First-principles data

Compound, Space group, System, Method, Result
TiCo3Ir2Al2, P-4m2, 193Ir Mössbauer spectrum, r2SCAN, isomer shift against Ir metal (Ir) 1.07 mm/s
Co2Gd2SrO7, No. 4, -, r2SCAN+U, elastic constant (C44) 80.6 GPa; elastic constant (C55) 79.6 GPa; elastic constant (C66) 67.6 GPa; elastic constant (C15) -1.0 GPa; elastic constant (C25) 2.1 GPa; elastic constant (C35) -0.6 GPa
Zn6CuRh2, No. 12, -, r2SCAN, width of hyperbolic range 0.00 eV; mean interband ε2 from 800 to 2500 nm 34
Bi2GaIn8, No. 12, -, r2SCAN, interband ε2 (3 eV) 9.6; interband ε2 (5 eV) 2.1
Cu3Sr2O5, No. 71, -, r2SCAN, "electrons per atom (filled shells, Cu 3d) 9.3; band centre from the valence band top (filled shells, Cu 3d) -2.57 eV; electrons per atom (filled shells, O 2p) 5.2; band centre from the valence band top (filled shells, O 2p) -3.14 eV"
C9H11BO4, P-1, -, HSE06, calculated least direct gap 4.69 eV; calculated band gap with spin-orbit coupling 4.68 eV
In2NiY6, No. 189, -, r2SCAN, states at the Fermi level per eV per atom of its element (Y 4d) 0.78; states at the Fermi level per eV per atom of its element (Ni 3d) 0.26; states at the Fermi level per eV per atom of its element (In 5s) 0.019; states at the Fermi level per eV per atom of its element (In 5p) 0.39
CuZrY2, No. 123, -, r2SCAN, elastic constant (C11) 119 GPa; elastic constant (C12) 26.7 GPa; elastic constant (C13) 50.3 GPa; elastic constant (C33) 92.8 GPa; elastic constant (C44) 44.9 GPa; elastic constant (C66) 20.7 GPa
ZnCu2RhY4, No. 166, -, r2SCAN, "electrons per atom (filled shells, Y 4d) 2.3; band centre from the Fermi level (filled shells, Y 4d) -1.99 eV; electrons per atom (filled shells, Rh 4d) 8.4; band centre from the Fermi level (filled shells, Rh 4d) -2.44 eV; electrons per atom (filled shells, Cu 3d) 9.7; band centre from the Fermi level (filled shells, Cu 3d) -3.08 eV"
MgBr2, No. 164, -, r2SCAN+rVV10, bulk modulus 21 GPa
Ga2Au2MgSc, No. 164, -, r2SCAN, reflectance (450 nm) 48 %; reflectance (550 nm) 47 %; reflectance (633 nm) 52 %; reflectance (650 nm) 53 %
Ag5Pd2Ca4, No. 10, -, r2SCAN, interband ε2 (3 eV) 5.6; interband ε2 (5 eV) 3.5
NiMg2O4, No. 74, -, r2SCAN+U, electron mass (along a) 0.83 m_e; electron mass (along b) 1.1 m_e; electron mass (along c) 1.7 m_e
VTiSi, No. 62, -, r2SCAN, energy of formation -0.71 eV per atom
Ra3Ir2H12, P-3m1, -, r2SCAN, calculated least direct gap 3.50 eV; calculated band gap with spin-orbit coupling 3.19 eV
TiK5Cl8, No. 65, -, r2SCAN+U+rVV10, electron mass (along c) 21 m_e; electron mass (along b) 28 m_e; electron mass (along a) 36 m_e
AuRa2, No. 58, -, r2SCAN, plasma frequency 2.56 eV; rms Fermi velocity 4.17 ×10⁵ m/s; resistivity times mean free path 33.8 ×10⁻¹⁶ Ω m²; lowest plasma frequency 2.02 eV; highest plasma frequency 2.89 eV; resistivity times mean free path along best axis 29.3 ×10⁻¹⁶ Ω m²
BaGeV2O8, No. 147, -, r2SCAN, mean Bader charge (Ba) 1.69 e; mean Bader charge (Ge) 2.63 e; mean Bader charge (V) 2.27 e; mean Bader charge (O) -1.11 e
FrPaTe3, Pm-3m, -, r2SCAN+rVV10, "band centre from the valence band top (filled shells, Te 5p) -2.13 eV"
Sr2InGaTe5, Cmc21, -, r2SCAN+rVV10, field gradient Vzz (In) 2.52 ×10²¹ V/m²; field gradient's asymmetry (In) 0.27; quadrupole coupling size (In) 47.1 MHz; highest NQR line (In) 7.80 MHz; field gradient Vzz (Ga) -2.05 ×10²¹ V/m²; field gradient's asymmetry (Ga) 0.92
Rb2S2, No. 71, -, r2SCAN+rVV10, bulk over shear modulus 3.42; longitudinal sound speed 3.00 km/s; transverse sound speed 1.38 km/s; mean sound speed 1.55 km/s; Debye temperature 139 K; minimum lattice thermal conductivity 0.29 W/(m K)
CrGeWO6, No. 102, -, r2SCAN+U, bulk over shear modulus 1.91; longitudinal sound speed 7.68 km/s; transverse sound speed 4.26 km/s; mean sound speed 4.75 km/s; Debye temperature 652 K; minimum lattice thermal conductivity 1.9 W/(m K)
ZnPt8Ba3, No. 160, -, r2SCAN, interband ε2 (3 eV) 14; interband ε2 (5 eV) 7.4
K2LiVO4, Cmc21, -, r2SCAN, electron density of states mass 13 m_e; effective density of conduction states at 300 K 1.2e+21 per cm³; distance to the next conduction band 0.02 eV; hole mass 4.0 m_e; hole density of states mass 4.6 m_e; effective density of valence states at 300 K 2.5e+20 per cm³
InYbBa2Se5, No. 36, -, r2SCAN+rVV10, mean Bader charge (Ba) 1.45 e; mean Bader charge (Yb) 1.76 e; mean Bader charge (In) 1.10 e; mean Bader charge (Se) -1.15 e
Sn4CoMn, No. 97, -, r2SCAN, volume 19.4 Å³ per atom
Pd4Ca2Ge3, No. 64, -, r2SCAN, mean Bader charge (Ca) 1.39 e; mean Bader charge (Pd) -0.65 e; mean Bader charge (Ge) -0.06 e
ZrIrAl, Amm2, -, r2SCAN, colour CIELAB (L*) 79; colour CIELAB (a*) 0.00; colour CIELAB (b*) 6; colour CIELAB (C*) 6
Al2ZnAu2La, No. 164, -, r2SCAN, states at Fermi level with spin-orbit coupling 0.48 per eV per atom
GeSe, No. 87, -, r2SCAN+rVV10, hole mass (in the ab plane) 2.0 m_e; hole mass (along c) 0.089 m_e
CuCeOTe, No. 11, -, r2SCAN, effective density of valence states at 300 K 2.4e+20 per cm³; distance to the next valence band of its spin 0.03 eV; distance to the valence top of the other spin 0.54 eV
SrAgZn2Ge, Imm2, -, r2SCAN, states at the Fermi level per eV per atom of its element (Sr 4d) 0.50; states at the Fermi level per eV per atom of its element (Ag 4d) 0.046; states at the Fermi level per eV per atom of its element (Zn 3d) 0.008; states at the Fermi level per eV per atom of its element (Ge 4s) 0.035; states at the Fermi level per eV per atom of its element (Ge 4p) 0.36